Simulation summary

Crystal	Space group	Functional	Redshift of the HSE06 gap E_g upon FM alignment of the moments [eV]	HSE06 electronic gap with all magnetic moments aligned parallel [eV]
Ruddlesden–Popper K2NiF4	-	HSE06	0.99	5.35
α-MnTe	No. 194	HSE06	1.04	0.28
MnScO4	I41/amd	HSE06	0.70	2.11
VBr3	No. 2	HSE06	0.22	2.26
FeSnF6	P-1	HSE06	0.13	2.39
cubic CsMnCl3	-	HSE06	1.71	3.54
tetragonal RbCrF3 perovskite	-	HSE06	0.72	3.23
RbCr2SbO6	Cmcm	HSE06	0.33	4.42
KCrPO4	Pmn21	HSE06	0.04	3.76
Rb2MgCrF6	Cmmm	HSE06	0.63	3.63
FeScAs2O8	No. 10	HSE06	0.75	2.02
β-MnO2	P42/mnm	HSE06	0.84	0.92
MnF3	No. 148	HSE06	-0.08	1.07
CaMnO2	R-3m	HSE06	0.63	3.28
Ca5Mn2O7	No. 71	HSE06	0.76	3.36
FeAlF5	No. 71	HSE06	0.02	4.59
LiFeF4	No. 71	HSE06	0.28	4.33
Cs2FeF6	No. 139	HSE06	0.10	2.26
KCr3O8	No. 12	HSE06	0.33	2.80
Cs2ZnMnF6	No. 123	HSE06	0.89	4.56
K2MgCrF6	P4/mmm	HSE06	1.37	2.49
K2LiCrF6	No. 225	HSE06	0.09	5.83
ZnFe2F8	No. 12	HSE06	0.51	3.95
LiCrTe2	No. 164	HSE06	0.49	0.30